First-principles data

Crystal & System & Functional & Remark & Energy relative to the polar o-phase (Pca2_1) film [meV per formula unit] \\
\hline
antipolar o-Hf0.5Zr0.5O2 (Pbca) with 3.12% Mg cation substitution compensated by 1.56% vacancies on the O sublattice & polar-phase (001) in-plane lattice, ε∥ = +3%, this phase in its lowest-energy epitaxial orientation, single quasirandom Zr16Hf15MgO63 supercell & r2SCAN+rVV10 & not checked against measurements & -28.6 \\
La-doped monoclinic ZrO2 (P21/c) with La on 6.25% of cation sites and charge-compensating vacancies on 1.56% of O sites & polar-phase (111) in-plane lattice, ε∥ = +1%, this phase in its lowest-energy epitaxial orientation, single quasirandom Zr30La2O63 supercell & PBEsol & not checked against measurements & 23.1 \\
Er-doped monoclinic ZrO2 (P21/c) with Er on 6.25% of cation sites and charge-compensating vacancies on 1.56% of O sites & polar-phase (001) in-plane lattice, ε∥ = +2%, this phase in its lowest-energy epitaxial orientation, single quasirandom Zr30Er2O63 supercell & PBEsol & not checked against measurements & -75.3 \\
antipolar orthorhombic (Pbca) HfO2 with Ti on 12.5% of the cation sites & clamped to the polar phase's (001) plane at 0% biaxial strain, in its own lowest orientation, one quasi-random Hf28Ti4O64 cell & PBEsol & not checked against measurements & -10.3 \\
antipolar orthorhombic (Pbca) HfO2 with Mg on 3.12% of the cation sites and compensating vacancies on 1.56% of the O sites & clamped to the polar phase's (001) plane at +2% biaxial strain, in its own lowest orientation, one quasi-random Hf31MgO63 cell & HSE06 on r2SCAN+rVV10 geometries & not checked against measurements & -14.5 \\
orthorhombic antipolar polymorph of ZrO2 with Pbca symmetry & polar-phase (101) in-plane lattice, ε∥ = -2%, this phase in its lowest-energy epitaxial orientation & LDA & not checked against measurements & -21.9 \\
tetragonal polymorph of Hf0.5Zr0.5O2 (P42/nmc) & polar-phase (101) in-plane lattice, ε∥ = -2%, this phase in its lowest-energy epitaxial orientation, single quasirandom Hf16Zr16O64 supercell & r2SCAN+rVV10 & this method missed its lab check & 53.8 \\
Be-doped monoclinic ZrO2 (P21/c) with Be on 3.12% of cation sites and charge-compensating vacancies on 1.56% of O sites & polar-phase (111) in-plane lattice, ε∥ = +2%, this phase in its lowest-energy epitaxial orientation, single quasirandom Zr31BeO63 supercell & r2SCAN & not checked against measurements & -19.0 \\
antipolar o-Hf0.5Zr0.5O2 (Pbca) with 3.12% Sr cation substitution compensated by 1.56% vacancies on the O sublattice & polar-phase (001) in-plane lattice, ε∥ = +3%, this phase in its lowest-energy epitaxial orientation, single quasirandom Zr16Hf15SrO63 supercell & PBEsol & not checked against measurements & -32.5 \\
Al/Nb co-substituted HfO2 (monoclinic, P21/c) with cation fractions of 6.25% and 6.25%, respectively & polar-phase (001) in-plane lattice, ε∥ = -2%, this phase in its lowest-energy epitaxial orientation, single quasirandom Hf28Al2Nb2O64 supercell & r2SCAN & not checked against measurements & -51.9 \\
monoclinic (P21/c) ZrO2 with La on 6.25% of the cation sites and Nb on 6.25% of the cation sites & clamped to the polar phase's (001) plane at -2% biaxial strain, in its own lowest orientation, one quasi-random Zr28La2Nb2O64 cell & PBEsol & not checked against measurements & -21.9 \\
antipolar o-HfO2 (Pbca) with 6.25% Y cation substitution compensated by 1.56% vacancies on the O sublattice & polar-phase (111) in-plane lattice, ε∥ = +3%, this phase in its lowest-energy epitaxial orientation, single quasirandom Hf30Y2O63 supercell & r2SCAN & not checked against measurements & -0.1 \\
HfO2 in the orthorhombic Pbcn structure with 6.25% Er on the cation sublattice and 1.56% charge-compensating vacancies on the O sublattice & polar-phase (001) in-plane lattice, ε∥ = -2%, this phase in its lowest-energy epitaxial orientation, single quasirandom Hf30Er2O63 supercell & r2SCAN & not checked against measurements & 16.9 \\
polar orthorhombic (Pca21) Hf0.5Zr0.5O2 with Y on 6.25% of the cation sites and Ta on 6.25% of the cation sites & clamped to the polar phase's (001) plane at -2% biaxial strain, in its own lowest orientation, one quasi-random Hf14Zr14Y2Ta2O64 cell & LDA & not checked against measurements & -23.9 \\
antipolar orthorhombic (Pbca) HfO2 with Gd on 12.5% of the cation sites and compensating vacancies on 3.12% of the O sites & clamped to the polar phase's (001) plane at -2% biaxial strain, in its own lowest orientation, one quasi-random Hf28Gd4O62 cell & r2SCAN & not checked against measurements & -31.4 \\
monoclinic P21/c Hf0.5Zr0.5O2 doped with 6.25% Ce on the cation sites & polar-phase (001) in-plane lattice, ε∥ = +3%, this phase in its lowest-energy epitaxial orientation, single quasirandom Hf15Zr15Ce2O64 supercell & PBEsol & not checked against measurements & -105.7 \\
monoclinic (P21/c) HfO2 with Be on 3.12% of the cation sites and compensating vacancies on 1.56% of the O sites & clamped to the polar phase's (111) plane at -2% biaxial strain, in its own lowest orientation, one quasi-random Hf31BeO63 cell & r2SCAN+rVV10 & not checked against measurements; the monoclinic phase is strongly distorted & -8.7 \\
tetragonal (P42/nmc) Hf0.5Zr0.5O2:Be with Be at a cation-site fraction of 3.12% and compensating V_O at an O-site fraction of 1.56% & polar-phase (111) in-plane lattice, ε∥ = +2%, this phase in its lowest-energy epitaxial orientation, single quasirandom Zr16Hf15BeO63 supercell & PBEsol & the same calculation in r2SCAN+rVV10 missed its lab check; the tetragonal cell is distorted, and is tetragonal only on average & -8.4 \\
La-doped monoclinic HfO2 (P21/c) with La on 6.25% of cation sites and charge-compensating vacancies on 1.56% of O sites & polar-phase (001) in-plane lattice, ε∥ = -2%, this phase in its lowest-energy epitaxial orientation, single quasirandom Hf30La2O63 supercell & PBEsol & not checked against measurements & -21.9 \\
Sn-substituted HfO2 with the tetragonal P42/nmc structure and an Sn cation fraction of 6.25% & polar-phase (001) in-plane lattice, ε∥ = -2%, this phase in its lowest-energy epitaxial orientation, single quasirandom Hf30Sn2O64 supercell & PBEsol & the same calculation in r2SCAN+rVV10 missed its lab check; the tetragonal cell is distorted, and is tetragonal only on average & 55.5 \\
polar orthorhombic (Pca21) Hf0.5Zr0.5O2 with Er on 6.25% of the cation sites and compensating vacancies on 1.56% of the O sites & clamped to the polar phase's (111) plane at +2% biaxial strain, in its own lowest orientation, one quasi-random Hf15Zr15Er2O63 cell & LDA & not checked against measurements & 0.0 \\
antipolar orthorhombic (Pbca) HfO2 with Gd on 6.25% of the cation sites and compensating vacancies on 1.56% of the O sites & clamped to the polar phase's (001) plane at -2% biaxial strain, in its own lowest orientation, one quasi-random Hf30Gd2O63 cell & r2SCAN+rVV10 & not checked against measurements & -42.9 \\
tin-doped Hf0.5Zr0.5O2, antipolar orthorhombic phase (Pbca), dopant concentration 6.25% of cation sites & polar-phase (001) in-plane lattice, ε∥ = -2%, this phase in its lowest-energy epitaxial orientation, single quasirandom Hf15Zr15Sn2O64 supercell & HSE06 on r2SCAN+rVV10 geometries & not checked against measurements & -39.3 \\
tetragonal (P42/nmc) ZrO2 with Ga on 6.25% of the cation sites and compensating vacancies on 1.56% of the O sites & clamped to the polar phase's (001) plane at -1% biaxial strain, in its own lowest orientation, one quasi-random Zr30Ga2O63 cell & r2SCAN+rVV10 & this method missed its lab check & -6.1 \\
tetragonal (P42/nmc) Hf0.5Zr0.5O2:Ba with Ba at a cation-site fraction of 6.25% and compensating V_O at an O-site fraction of 3.12% & polar-phase (111) in-plane lattice, ε∥ = +2%, this phase in its lowest-energy epitaxial orientation, single quasirandom Hf15Zr15Ba2O62 supercell & PBEsol & the same calculation in r2SCAN+rVV10 missed its lab check; the polar phase is strongly distorted; the tetragonal cell is distorted, and is tetragonal only on average & 9.2 \\
tetragonal (P42/nmc) HfO2 with uncompensated O vacancies on 1.56% of the O sites & Hf32O63 cell, energetically most favorable orientation of this phase when held to the polar phase's (001) plane at 0% equibiaxial strain & r2SCAN & the same calculation in r2SCAN+rVV10 missed its lab check & 82.4 \\
Sc-doped monoclinic HfO2 (P21/c) with Sc on 6.25% of cation sites and charge-compensating vacancies on 1.56% of O sites & polar-phase (111) in-plane lattice, ε∥ = +2%, this phase in its lowest-energy epitaxial orientation, single quasirandom Hf30Sc2O63 supercell & PBEsol & not checked against measurements & -18.5 \\
Ce-substituted ZrO2 with the tetragonal P42/nmc structure and an Ce cation fraction of 12.5% & polar-phase (001) in-plane lattice, ε∥ = 0%, this phase in its lowest-energy epitaxial orientation, single quasirandom Zr28Ce4O64 supercell & PBEsol & the same calculation in r2SCAN+rVV10 missed its lab check & 11.9 \\
tetragonal (P42/nmc) Hf0.5Zr0.5O2:Lu with Lu at a cation-site fraction of 6.25% and compensating V_O at an O-site fraction of 1.56% & polar-phase (111) in-plane lattice, ε∥ = 0%, this phase in its lowest-energy epitaxial orientation, single quasirandom Hf15Zr15Lu2O63 supercell & r2SCAN+rVV10 & this method missed its lab check & 26.1 \\
tetragonal (P42/nmc) ZrO2:Sc with Sc at a cation-site fraction of 12.5% and compensating V_O at an O-site fraction of 3.12% & polar-phase (001) in-plane lattice, ε∥ = +2%, this phase in its lowest-energy epitaxial orientation, single quasirandom Zr28Sc4O62 supercell & r2SCAN & the same calculation in r2SCAN+rVV10 missed its lab check; the polar phase is strongly distorted; the tetragonal cell is distorted, and is tetragonal only on average & -37.9 \\
antipolar o-HfO2 (Pbca) with 12.5% Sc cation substitution compensated by 3.12% vacancies on the O sublattice & polar-phase (111) in-plane lattice, ε∥ = +2%, this phase in its lowest-energy epitaxial orientation, single quasirandom Hf28Sc4O62 supercell & LDA & not checked against measurements & -1.2 \\
polar orthorhombic (Pca21) ZrO2 with Al on 6.25% of the cation sites and Ta on 6.25% of the cation sites & clamped to the polar phase's (001) plane at 0% biaxial strain, in its own lowest orientation, one quasi-random Zr28Al2Ta2O64 cell & PBEsol & not checked against measurements & 0.0 \\